DFT results

orthorhombic MnFe2(001) [Fmmm] (17.9 Å film) was studied in PBEsol, where its work function equals 4.99 eV.
Within HSE06, monoclinic Ta10W(001) [C2/m] (6.2 Å film) is found to have a work function of 3.73 eV.
Within r2SCAN+SOC, tetragonal HfAuIn(110) [I4/mmm] (7.2 Å film) is found to have a work function of 4.29 eV.
Within HSE06, a (100)-oriented slab of HfGeTe (about 10 Å thick, with Pb for the outermost Ge) is found to have a work function of 4.28 eV.
monoclinic Mo3IrPt2(100) [P2/m] (9.7 Å film) was studied in BEEF-vdW, where its work function equals 5.26 eV.
Within r2SCAN, tetragonal MoGeSi(100) [P4/nmm] (6.8 Å film) is found to have a work function of 4.74 eV.
monoclinic Ba5Ga2Bi5(110) [C2/m] (13.4 Å film) was studied in LDA, where its work function equals 2.77 eV.
The (001) surface of Ir8Rh2Co [C2/m] (11.6 Å film) was studied in r2SCAN+rVV10, where its work function equals 4.97 eV.
Within r2SCAN+rVV10, orthorhombic VWMoGe6(100) [Fmm2] (7.0 Å film) is found to have a work function of 4.27 eV.
Within HSE12s, tetragonal TiNb4C4(001) [I4/m] (6.7 Å film) is found to have a work function of 3.46 eV.
Within PBEsol, tetragonal VNi2Zn(110) [P4/mmm] (7.2 Å film) is found to have a work function of 4.65 eV.
Within HSE06, tetragonal Rh2Pd(100) [I4/mmm] (8.1 Å film) is found to have a work function of 4.62 eV.
As measured, Fe (Im-3m) has a work function of 4.67 eV. Within HSE06, rhombohedral iron(0001) [R-3m] (3.9 Å film) is found to have a work function of 5.21 eV.
A (110) film of YInBi2 (about 9 Å thick, with Lu for the outermost Y) was studied in PBEsol, where its work function equals 3.92 eV.
tetragonal Zr5Se4(110) [I4/m] (21.9 Å film) was studied in HSE06, where its work function equals 3.44 eV.
monoclinic Sc6ZnSe5(010) [C2/m] (5.7 Å film) was studied in HISS, where its work function equals 2.99 eV.
Within HSE06, the (001) surface of CaNiIn2 [Cmcm] (3.8 Å film) is found to have a work function of 3.51 eV.
Within MS-PBEl, a (10-10)-oriented slab of V2W (about 11 Å thick ({211} on the underlying cubic axes), with Nb for the outermost V) is found to have a work function of 3.44 eV.
Within HSE06, tetragonal Ti2Ag(100) [I4/mmm] (4.4 Å film) is found to have a work function of 3.68 eV.
Within r2SCAN+SOC, orthorhombic Sr3PdP4(100) [Immm] (11.5 Å film) is found to have a work function of 3.48 eV.
The (001) surface of V3Cu2 [I4/mmm] (13.7 Å film) was studied in GAM, where its work function equals 4.41 eV.
monoclinic NiCu4Al2(010) [Cm] (5.4 Å film) was studied in HSEsol, where its work function equals 4.41 eV.
Within r2SCAN, a (11-20)-oriented slab of LaYO2 (about 13 Å thick (on the ordered crystal's own axes), with Sc for the outermost La) is found to have a work function of 2.56 eV.
monoclinic BaAu2Al3(110) [C2/m] (8.4 Å film) was studied in r2SCAN, where its work function equals 3.28 eV.